First-principles data

formula & symmetry & functional & result & experiment \\
\hline
Ta₇IrGa₂ & P2/m, no. 10 & r²SCAN & density 15.77 g cm⁻³; ΔE vs. competing phases 55 meV/atom; cohesive energy E_c 7.20 eV per atom; density of states at the Fermi level 0.75 per eV per atom & - \\
LiGaO₂ & I4₁/amd, no. 141 & HSE06 & computed minimum direct energy gap 5.69 eV; computed fundamental gap including spin–orbit effects 5.37 eV & LiGaO2 (orthorhombic, Pna21): band gap = 5.6 eV \\